Within HSE06, K4Li2AlGaP4 (I222) (-0.75% biaxial strain in the (001) plane) is found to have a longest distance from Ga to its first shell of neighbours of 2.435 Å and a strain normal to the (001) plane of 0.632 %.
Within PBEsol, GaAl3P4 (Pmm2) (+0.75% biaxial strain in the (100) plane) is found to have a longest distance from Ga to its first shell of neighbours of 2.374 Å and a strain normal to the (100) plane of -0.451 %.
orthorhombic GaInSTe (Ima2, #46) (under 3 GPa pressure) was studied in r2SCAN, where its longest distance from Ga to its first shell of neighbours equals 3.351 Å and its change in volume equals -10.75 %.
Within r2SCAN, orthorhombic GaScYN3 (Imm2, #44) (under 2.5 GPa pressure) is found to have a longest distance from Ga to its first shell of neighbours of 2.336 Å and a change in volume of -1.250 %.